DFT results

ordered Sr₀.₅Ca₀.₅Co₂B₂ in F222 by DFT-LDA → density of states within about 0.4 eV of the Fermi level 0.324 states/eV per atom
ordered In₀.₇₅Ga₀.₂₅As₀.₈₇₅Sb₀.₁₂₅ in Cm, substitutional magnesium impurity at the indium site (Mg(In)) (site 2 of 6), site fraction 1/18 by r2SCAN meta-GGA → lattice constant a 7.390 Å, lattice constant b 4.267 Å, lattice constant c 28.26 Å, mean distance from the doped site to its 4 nearest neighbours 2.587 Å, change in volume per atom -0.538 %
Co₂AgCu intermetallic in P3m1, substitutional lithium impurity at the copper site (Li(Cu)) (next to 3 Ag and 9 Cu), 11.1% Li substitution by DFT (PBEsol) → density of states within about 0.4 eV of the Fermi level 0.776 states/eV per atom, spin polarisation near the Fermi level -54.19 %, net spin moment of the cell 28.96 μB, largest spin moment on one atom 1.700 μB
Ba6RuPtPd8Au8 in P2 by DFT (PBEsol) → formation energy -0.5 eV/atom
Ru₃PtAl₄ intermetallic in Pmmm, substitutional silicon impurity at the aluminum site (Si(Al)) (next to 6 Al and 8 Ru), site fraction 1/16 by DFT (PBEsol) → density of states within about 0.4 eV of the Fermi level 0.482 states/eV per atom
CoPt₃Ni₂ intermetallic in Cmmm, (010) surface plane, film thickness 5.7 Å by DFT (PBEsol) → density of states within about 0.2 eV of the Fermi level 1.506 states/eV per atom, spin polarisation near the Fermi level -45.05 %, largest spin moment on one atom 2.096 μB
hafnium zirconium gallium antimonide (Hf₃Zr₃GaSb₂) in P6̄2m, (101̄0) surface plane, film thickness 13.0 Å by HSE06 hybrid DFT (remark: doubtful: it includes the strain energy of another functional's geometry) → surface energy 1.8 J/m2
tungsten chromium oxide (WCrO₄) in Cmmm, (010) surface plane, film thickness 13.4 Å by DFT (PBEsol) (remark: not the ground state; doubtful) → spin polarisation near the Fermi level 2.83 %
Hf₂ZrIn₃ intermetallic, (010) thin film, ~13 Å slab cut parallel to the {110} planes of the tetragonal parent structure by HSEsol+SOC → calculated band gap 0.0 eV
ZrTiN2 in P-3m1, neutral Ti-on-Zr antisite, 32-atom cell by DFT (PBEsol) → density of states within about 0.4 eV of the Fermi level 0.351 states/eV per atom
LaPdGa₂Al₄ intermetallic in P4/mmm, substitutional gold impurity at the palladium site (Au(Pd)), site fraction 1/4 by TPSS → density of states within about 0.4 eV of the Fermi level 0.232 states/eV per atom
Mg3La2YZn6In3 in F222 by DFT (PBEsol) → volume 21 Å³/atom